According to PBE0-D3(BJ)//ωB97X-D3(BJ), YCl(SH)⁺ formation from gas-phase YCl2(SH) (e⁻ + YCl2(SH) → YCl(SH)⁺ + Cl + 2e⁻) (remark: not checked against measurements) has a thermochemical threshold energy at 0 K of 11.63 eV.

According to ωB97M-V//ωB97X-D3(BJ), the gas-phase dissociative electron attachment e⁻ + GeCl2(OiPr) → GeCl2⁻ + OiPr (remark: not checked against measurements) has a thermochemical threshold energy at 0 K of 0.28 eV.

According to ωB97M-V//ωB97X-D3(BJ), the gas-phase dissociative electron attachment e⁻ + RuCpH(CO) → RuCpH⁻ + CO (remark: not checked against measurements; far from the other functionals; a ground state's spin is unsure) has a thermochemical threshold energy at 0 K of 1.41 eV.

According to ωB97M-V//ωB97X-D3(BJ), the gas-phase ion-pair formation e⁻ + Ga(NMe3) → Ga⁻ + NMe3⁺ + e⁻ (remark: not checked against measurements; an atom's spin-orbit lowering may be too small) has a thermochemical threshold energy at 0 K of 7.98 eV.

At the PBE0-D3(BJ)//ωB97X-D3(BJ) level, the SnCl2I + I⁺ + 2e⁻ channel in the electron ionization of gas-phase SnCl2I2 (remark: not checked against measurements) shows a thermochemical threshold energy at 0 K of 12.71 eV.

According to PBE0-D3(BJ)//ωB97X-D3(BJ), ZnBr2⁻ production from (ZnBr2)2(g) by electron attachment with loss of neutral ZnBr2 (remark: not checked against measurements) has a thermochemical threshold energy at 0 K of -0.33 eV.

According to PBE0-D3(BJ)//ωB97X-D3(BJ), the gas-phase dissociative electron attachment e⁻ + SiF(OMe) → SiF⁻ + OCH3 (remark: not checked against measurements) has a thermochemical threshold energy at 0 K of 3.78 eV.

According to CCSD(T)//ωB97X-D3(BJ), ZrCl⁺ formation from gas-phase ZrClI (e⁻ + ZrClI → ZrCl⁺ + I + 2e⁻) (remark: not checked against measurements) has a thermochemical threshold energy at 0 K of 10.44 eV.